compound  space group  system  method  remark  formation energy [eV per atom]  measured
monoclinic Zn₄CdHgS₆  Pm, #6  -  PBEsol  -  -0.66  -
WC-type VN  -  -  PBEsol  doubtful: it includes the strain energy of another functional's geometry  -1.39  VN (Fm-3m): formation enthalpy -220 kJ/mol, or -1.14 eV/atom
orthorhombic Ba₄SrCdO₆  Pmmm, #47  -  PBE+D3  -  -2.57  -
trigonal GeSiCSn  P3m1, #156  -  PET-OMat-S (machine-learned potential)  -  0.38  -
trigonal VSSe  P3m1, #156  2D slab, 1 monolayer  SevenNet-l3i5 (machine-learned potential)  doubtful: it includes the strain energy of another functional's geometry  -0.75  -
orthorhombic In₂GaP₃  Imm2, #44  -  PBEsol  -  -0.26  -
Fe2CoPt2MnNi2  C2/m  -  RPBE  doubtful: it includes the strain energy of another functional's geometry  -0.15  -
NiHg2CdPb2  R-3m  -  MACE-MPA-0 (machine-learned potential)  -  0.13  -
monoclinic Sn₂Si₃CGe₄  Cm, #8  -  PBEsol  -  0.23  -
triclinic Si₆C₄SnGe  P1, #1  -  MACE-MPA-0 (machine-learned potential)  -  0.22  -
rhombohedral InGaS₂  R3m, #160  -  PET-OMAD-S+D3(BJ) (machine-learned potential)  -  -0.63  -
monoclinic Al₂In₂GaAs₂Sb₃  Pm, #6  -  WC  doubtful: it includes the strain energy of another functional's geometry  -0.17  -
monoclinic Hf₃TiS₈  P2/m, #10  2D slab, 1 monolayer  rev-vdW-DF2  doubtful: it includes the strain energy of another functional's geometry  -1.61  -
Co2PtPdSi2  P-4m2  -  SevenNet-l3i5 (machine-learned potential)  -  -0.50  -
Pb4Sn4S4Te3Se  R3m  -  PET-OMat-S (machine-learned potential)  -  -0.42  -
Si7C  P-43m  -  PET-OMat-S (machine-learned potential)  -  0.16  -
monoclinic Hf₃As₂  C2/m, #12  -  PBEsol  -  -0.89  -
O1-NiO₂  -  2D slab, 1 monolayer  PBE+D2  -  -0.59  -
Ti2CrN3  Immm  -  PW91  doubtful: it includes the strain energy of another functional's geometry  -1.57  -
monoclinic Sn₂Si₃Ge₁₁  Pm, #6  -  LDA  -  0.06  -
trigonal AlIn₃N₄  P3m1, #156  -  PBE+D3(BJ)  -  -0.29  -
Ag3NbS4  P-43m  -  PBEsol  -  -0.48  -
rhombohedral Mg₂Zn₂Te₃Se  R3m, #160  -  r2SCAN+SOC  doubtful: it includes the strain energy of another functional's geometry  -0.82  -
orthorhombic Na₄SeSO₈  F222, #22  -  PBE  -  -1.59  -
Ta4Nb2CN2  C2  -  PBEsol  doubtful: it includes the strain energy of another functional's geometry  -1.03  -
monoclinic LiBi₂NbO₆  Pm, #6  -  PBE  doubtful: it includes the strain energy of another functional's geometry  -1.77  -
orthorhombic PtSn₄  Ccce, #68  -  PBE  -  -0.28  -
monoclinic Al₆AsPN₄  Cm, #8  -  MACE-MPA-0 (machine-learned potential)  -  -1.00  -
CuInSnO4  Imma  -  PBEsol  -  -1.26  -
monoclinic Ga₃Al₂P₄As  Cm, #8  -  MACE-MPA-0 (machine-learned potential)  -  -0.49  -
trigonal RhRu₂  P3̄m1, #164  -  PBEsol  doubtful: it includes the strain energy of another functional's geometry  0.06  -
orthorhombic PdNiGe₂  Pmn2₁, #31  -  LDA  doubtful: it includes the strain energy of another functional's geometry  -0.41  -